Simulation summary

initially bare InP(110), after adsorbing 16.3 Br per nm², 1.47 nm² cell by r2SCAN+rVV10 (remark: a lower structure may exist; a rebuilt layer, which a real surface needn't reach) → number of broken back bonds in the cell 26
restructured clean β-Si3N4(0001) after a surface uptake of 2.7 HF nm⁻², 1.50 nm² surface cell by r2SCAN+rVV10 (remark: a rebuilt layer, which a real surface needn't reach) → number of broken back bonds in the cell 2
hexagonal La2O3 (0001), bare before modification, with 3.3 O/nm² substituted by 2 Br each, 1.20 nm² surface cell by r2SCAN+rVV10 (remark: a rebuilt layer, which a real surface needn't reach) → number of broken back bonds in the cell 22